When the band of the Si-Cl stretch of Cl bonded to Si (mixed with the motion of the slab's own bonds; one mode per cell) on Cl-passivated Si(111) surface with one Cl bonded to each top-layer Si (1.2 nm² supercell) is calculated with GGA-PBEsol (remark: not checked against measurements; rough, from few k-points), the absolute IR intensity A per cell (E ∥ surface, both directions summed) is 0.0 km/mol.
We ran GGA-PBEsol on the band of the antisymmetric Hf-Cl stretch of Cl bonded to Hf (one mode per cell) at the reacting site after the step N-H* + HfCl4 → N-HfCl3* + HCl on α-cristobalite SiO2(101) with 4.9 NH2 per nm² (1.6 nm² cell) (remark: not checked against measurements; one of several forms of this termination; the product may have lower forms; less sure, as it couples to atoms that were held) and found that its infrared intensity I⊥ (per cell, field perpendicular to the surface plane) is 5.0 km/mol.